Calculations on an unsupported (111) film with a thickness of 1.19 nm, made of Ag [No. 225] (5 atomic layers thick, top surface covered by an ordered chlorine overlayer at 6.9 atoms nm⁻²) with PBEsol on rescaled r²SCAN geometries (remark: not checked against measurements; the adsorbed atoms are so close that they probably repel and overlap) yield a [E(slab + n Cl) − E(slab) − (n/2) E(Cl₂)]/n without ZPE of -1.08 eV.
With DFT-r2SCAN, we obtain for a free-standing 1.08 nm thick (0001) film of Os [P63/mmc] (5 atomic layers, with 7.7 Cl atoms/nm² adsorbed in an ordered layer on the top face) (remark: not checked against measurements; the adsorbed atoms are so close that they probably repel and overlap) a [E(slab + n Cl) − E(slab) − (n/2) E(Cl₂)]/n without ZPE of -1.60 eV.
Calculations on an unsupported (111) film with a thickness of 1.13 nm, made of Pt [No. 225] (5 atomic layers thick, top surface covered by an ordered chlorine overlayer at 7.5 atoms nm⁻²) with r²SCAN on rescaled PBEsol geometries (remark: not checked against measurements; the adsorbed atoms are so close that they probably repel and overlap) yield a [E(slab + n Cl) − E(slab) − (n/2) E(Cl₂)]/n without ZPE of -1.00 eV.
With DFT-r2SCAN, we obtain for a free-standing 1.24 nm thick (111) film of Cu [Fm-3m] (6 atomic layers, with 9 Cl atoms/nm² adsorbed in an ordered layer on the top face) (remark: not checked against measurements; the adsorbed atoms are so close that they probably repel and overlap) a [E(slab + n Cl) − E(slab) − (n/2) E(Cl₂)]/n without ZPE of -0.94 eV.